DFT (PBEsol) run on alpha-cristobalite SiO2 (101) surface carrying 4.9 × 10¹⁴ single silanols/cm², band of the rock of CH3 bonded to Si (the highest in wavenumber of 3 such; 3 modes per cell) at the reacting site after the step Hf-O-H* + SiMe3(NMe2) → Hf-O-SiMe3* + HNMe2 (earlier: HfCl4 binds at O-H and loses Cl as HCl, then H2O replaces the grafted group's Cl with OH, releasing HCl (three times)), 1.6 nm² cell (remark: not checked against measurements; another conformer than in r2SCAN+rVV10; a dipole slope is far from the other methods'; the product may have lower forms; rough, from few k-points) finished: infrared intensity per cell, sum of the two in-plane polarizations = 360 km/mol
DFT (PBEsol) run on Si(100)-(2×1), with one H on each dimer atom, band of the rock of CH3 bonded to C (mixed with the motion of the slab's own bonds; skeletal bend at Mo bonded to three N and Si; the 5th highest in wavenumber of 5 such; one mode per cell) at the reacting site after the step Si-H* + Mo(NtBu)2(NMe2)2 → Si-Mo(NtBu)2(NMe2)* + HNMe2, 1.2 nm² cell (remark: not checked against measurements; the product may have lower forms; less sure, as it couples to atoms that were held) finished: IR intensity per cell with the field normal to the surface = 0.0 km/mol